We ran r2SCAN+rVV10 with HSE06 band edges on a film of ZnTe (110) on InAs (110) and found that its valence offset (film less substrate) is -0.15 eV.
We ran r2SCAN meta-GGA on Ta3Ir on amorphous ZrO2 (remark: a learned potential made the glass) and found that its work function of the parted electrode is 4.146 eV and its unrelaxed work of separation is 3.855 J/m².
We ran a dielectric-dependent hybrid+SOC on the junction between β-Ga$_{1.25}$Al$_{0.75}$O$_{3}$ and β-Al$_{1.5}$In$_{0.25}$Ga$_{0.25}$O$_{3}$ (substrate: β-Ga$_{2}$O$_{3}$(001)) (remark: this method failed a lab check: barrier for holes) and found that its hole barrier from the first layer into the second is 0.256 eV.
We ran r2SCAN+rVV10 with HSE06 band edges on a film of monoclinic HfZrO$_{4}$ (001) [ferroelectric hafnia (100)] on ScTaO$_{4}$ (010) and found that its valence offset (film less substrate) is 0.20 eV and its conduction offset (film less substrate) is 0.12 eV.
We ran r2SCAN+rVV10 on Fm-3m Rb2O(111) on P-4m2 AlGaAs2(001) [zincblende (100)] and found that its work of separation is 0.83 J/m², its shortest distance across is 1.77 Å and its interface dipole is -2.58 eV.
When a film of NbB (111) on La$_{2}$O$_{2}$Se (0001) is calculated with r2SCAN+rVV10, the shortest distance across is 1.95 Å and the interface dipole is 1.63 eV.
When a film of LiH (100) on LuNiSb (100) is calculated with r2SCAN+rVV10, the work of separation is 1.18 J/m², the shortest distance across is 1.59 Å and the interface dipole is -1.38 eV.
We ran r2SCAN with HSE06 band edges on the TiSi$_{2}$/Si (100) interface, with interfacial Zr (remark: this method failed its lab check) and found that its electron barrier is 0.43 eV and its hole barrier is 0.69 eV.